Simulation summary

According to HSE06+D3(BJ), 1T-Se₂Ta (under uniaxial strain of +2% in the [1-100] direction) has a lowest zone-center optical phonon frequency (negative if imaginary) of 160.9 1/cm.

According to PBEsol, cesium indium selenide (CsInSe₂) (space group C2/c, No. 15) has an ε_∞ (isotropic average) of 4.718 and an orientationally averaged refractive index in the long-wavelength limit of 2.172.